Calculated properties

## UCu₂Si₂ (100) surface (I4/mmm), 3.9 Å thin film
PBEsol+SOC results
remark: doubtful: differences from other cells or methods may come from unequal k-meshes, smearings or other settings
density of states within about 0.2 eV of the Fermi level: 1.459 states/eV per atom
largest spin moment on one atom: 2.114 μB
largest orbital moment on one atom, in size: 2.527 μB

## SrCoGe₂ (112̄0) surface (R3̄m), 8.0 Å thin film
DFT (r2SCAN) results
density of states within about 0.2 eV of the Fermi level: 0.413 states/eV per atom
spin polarisation near the Fermi level: -24.73 %